Computed values

* tetragonal MgAu₇Al₂ [I4/mmm]: DFT (PBEsol) bulk elastic modulus 126 GPa
* trigonal SnNi₂Se₃ [P3̄m1], (0001) face, 15.2 Å film: DFT (r2SCAN) work function Φ 4.70 eV
* Rb2NaLiCu2As2 [Pm]: hybrid DFT (HSE06) electron effective mass m* 0.33 mₑ
* monoclinic InAlS₂ [C2], (1 0 0) face, 20.0 Å film: DFT (PBEsol) mean NN distance 2.404 Å, film thickness (nucleus to nucleus) 19.80 Å, shortest interatomic distance 2.244 Å